Calculated properties

r2SCAN-D4/SMD//B3LYP-D4 predicts that Si–N bond cleavage in Si(NH$_2$)$_2$(OH)-NHSiH$_3$ (silicon nitride cluster model) via acid hydrolysis with aqueous H$_3$O⁺ (associative attack at 1 molar etchant, with 3 more water molecules included explicitly) (remark: this method missed its lab check; the change with temperature is unreliable; probably overstates the barrier, as another protonated group would leave first; ωB97M-V's Si-N barriers are far below those from measured etch rates) has a base-10 logarithm of the per-bond Eyring rate in s⁻¹ at 80 °C and an etchant concentration of 1 mol L⁻¹ of 5.5 and a base-10 logarithm of the per-bond Eyring rate in s⁻¹ at 160 °C and an etchant concentration of 1 mol L⁻¹ of 6.8.